Simulation summary

r²SCAN on HSE06 geometries gives F incorporated on the O sublattice paired with Nb incorporated on the Zr sublattice (F_O–Nb_Zr) in m-ZrO₂ (charge +1, spin 1/2, on the O site with 3 Zr at a mean 2.09 Å, about C1 symmetry, nucleus: O with 1 Nb at 1.99 Å and 2 Zr at 2.11 to 2.18 Å, 1.99 Å from the atom with the most spin) (remark: in a test radical the isotropic part was over 25% off the all-electron value) a Fermi contact hyperfine coupling a_iso of ¹⁷O of 1.53 MHz and an anisotropic part b of the ¹⁷O hyperfine interaction (A∥ = a_iso + 2b) of -1.94 MHz. r²SCAN on HSE06 geometries gives Re on Si's site in alpha-quartz SiO2 (P3221) (charge +2, spin 1/2, about C2 symmetry, nucleus: O with 1 Si at 1.72 Å and 1 Re at 1.77 Å, 1.77 Å from the atom with the most spin, mean of 2 alike) (remark: in a test radical the isotropic part was over 25% off the all-electron value) a Fermi contact hyperfine coupling a_iso of ¹⁷O of -7.81 MHz and an anisotropic part b of the ¹⁷O hyperfine interaction (A∥ = a_iso + 2b) of -13.5 MHz.